With r²SCAN, we obtain for Zr2Pd2Ag (I4/mmm) an atomic volume of 18 A^3/atom.
With PBEsol, we obtain for BMn6Si2 (P-62m, #189) a shear modulus of elasticity of 116 GPa and a modulus of elasticity of 289 GPa.
With r²SCAN, we obtain for Sr3Cu2Ge3 (Pnma) a D_calc of 5.15 g/cm^3, a decomposition energy ΔE_d (compound minus competing phases) of 41 meV per atom, an E_coh of 3.60 eV/atom and a N(E_F) of 0.54 per eV per atom.
With r²SCAN, we obtain for NiSi2Tb (Cmcm, #63) an average formation energy E_f for a vacancy set of 1.87 eV.
With r2SCAN+rVV10, against HSE06's band edges, we obtain for H at an interstitial site (H_i) in Pb2Se5 (P1, #1) an ionisation energy of the defect's deepest level with respect to the closer band edge of 0.09 eV, a defect donor level below the conduction band edge of 0.62 eV, an acceptor ionization energy of 0.09 eV and a H⁺ interstitial formation energy at the valence band edge of 0.82 eV.
Calculations on a neutral vacancy on the Se sublattice (V_Se) in Na2Se2Zn (Ibam, #72) with r2SCAN+rVV10 yield a ΔM_tot per vacancy of 0.00 Bohr magnetons.
Calculations on N at an interstitial site (N_i) in BiO3Y (R3c, #161) with the study of a defect (r2SCAN, against HSE06's band edges) yield a defect formation energy at mid-gap under the most favorable growth conditions of 4.15 eV and an interstitial formation energy at mid-gap (elemental reference) of 3.12 eV.
With r²SCAN, we obtain for a (-221) slab of O7Pb4Rb2 (P-1, #2) a surface energy of 0.5 J m⁻².
With r²SCAN, we obtain for Cu2S3SeSiZn (Cm, #8) a D_calc of 4.40 g/cm^3, a decomposition energy ΔE_d (compound minus competing phases) of 10 meV per atom and an E_coh of 3.78 eV/atom.
Calculations on CeNiCu (C2/m) with r²SCAN yield a shear modulus of elasticity of 24 GPa and a modulus of elasticity of 64 GPa.
Calculations on AsS2 (C2/m, #12) with rev-vdW-DF2 yield a net spin moment of 0.0 Bohr magnetons per atom.
With r²SCAN, we obtain for F48In8MnP7 (P1, #1) an atomic volume of 15 A^3/atom.
With r²SCAN, we obtain for a (041) slab of B2RhRu2Y (Cmmm, #65) a WF of 3.9 eV.
Calculations on Au2Ga2Sb (P63/mmc, #194) with r²SCAN yield a bulk elastic modulus of 88 GPa.
Calculations on Co3Fe2Mn (P4/mmm, #123) with r²SCAN yield a shear modulus of elasticity of 126 GPa and a modulus of elasticity of 315 GPa.
Calculations on Cu8MgO16Sr7 (I-4m2, #119) with r2SCAN+U yield an atomic volume of 13 A^3/atom.
Calculations on Au2Ti (I4/mmm, #139) with r²SCAN yield a net spin moment of 0.0 Bohr magnetons per atom.
Calculations on a (310) slab of Ga2MgTb2 (P4/mbm, #127) with r²SCAN yield a WF of 3.6 eV.
Calculations on the (001) surface of TbIBr2 (C2/m) with HSE06, as a correction to r2SCAN+rVV10 (remark: 4f levels left out) yield an ionisation energy calculated with HSE06 of 7.51 eV and a depth of the HSE06 conduction band minimum below the vacuum level of 3.41 eV.
With HSE06, we obtain for La3O6Sc (Ia-3, #206) a computed direct band gap of 4.17 eV.
Calculations on Ag2HgSe4Si (I-42m, #121) with r2SCAN+rVV10 yield a net spin moment of 0.0 Bohr magnetons per atom.
Calculations on Al2O5Sn (Cmcm, #63) with an optimally tuned hybrid (PBE-based) yield a tuned fraction of short-range exact exchange of 32.6 % and a Wannier function spread (tuning orbital) of 0.87 Å².
With r²SCAN, we obtain for K3O14V5 (P31m, #157) a shear modulus of elasticity of 21 GPa and a modulus of elasticity of 54 GPa.
Calculations on Bi6Ca5Ga2 (Pbam, #55) with r2SCAN+rVV10 yield an atomic volume of 30 A^3/atom.